Calculated properties

- GaBP2 (space group P-4m2, #115): HSE06 computed widest gap near the Fermi level 1.210 eV, computed gap between filled and empty levels 1.210 eV
- NiCoMnSe3, phosphorus substitutional on selenium (next to 2 Mn and 3 Ni) in a sheet, 1 in 18: PBEsol (remark: doubtful) density of states within about 0.4 eV of the Fermi level 0.659 states/eV per atom, spin polarisation near the Fermi level 13.15 %, net spin moment of the cell 5.193 μB, largest spin moment on one atom 2.352 μB
- HgAg2SiSe3Te (space group Cm, #8), (010) surface, 8.3 Å film: HISS+SOC (remark: doubtful: it includes the strain energy of another functional's geometry) surface energy 0.25 J/m²
- Pd3Au2Al (space group Cmmm): r2SCAN lattice constant a 4.172 Å, lattice constant b 12.54 Å, lattice constant c 7.121 Å